Simulation summary

With r²SCAN, we obtain for BaHfSb2O8 (space group C2/m) (on the lattice of BaHfAs2O8) a theoretical direct gap E_g,dir of 2.952 eV. With EAM (force field), we obtain for AuAg (space group I41/amd) (started as Fddd) a K_0 of 139 GPa. With optB88-vdW, we obtain for orthorhombic Pb₂CdSnS₄ (space group Cmmm, #65) (remark: doubtful: it includes the strain energy of another functional's geometry) a formation energy of -0.70 eV atom⁻¹. Calculations on tetragonal BeZnSn₂As₄ (space group I4̄, #82) with r²SCAN yield a theoretical direct gap E_g,dir of 0.788 eV.